Computed values

amorphous indium-gallium oxide (1:5 In:Ga), Ga atom (bonded to 4 O; to 5 O without the defect; 3.81 Å from the defect) at an O vacancy holding one H (charge +1; as H on metal; the missing O was bonded to 3 Ga; nearest metals Ga at 2.0 Å, Ga at 2.1 Å, Ga at 2.2 Å, In at 3.5 Å and In at 3.7 Å); DFT-r2SCAN (remark: such values missed their lab check; a learned potential made the glass); C_Q(⁷¹Ga) 28.6 MHz; EFG asymmetry parameter η 0.31
amorphous Ga<sub>2</sub>O<sub>3</sub> (a-Ga<sub>2</sub>O<sub>3</sub>), Ga atom (bonded to 4 O; 3.45 Å from the defect) at an O vacancy holding two H (charge +2; as one H on metal and a hydroxyl; the missing O was bonded to 3 Ga; nearest metals Ga at 1.7 Å, Ga at 2.1 Å, Ga at 2.9 Å, Ga at 3.3 Å and Ga at 3.4 Å); HSE06 on r2SCAN geometries (remark: such values missed their lab check; a learned potential made the glass; the sign means little, as η is near 1); C_Q(⁷¹Ga) -20.4 MHz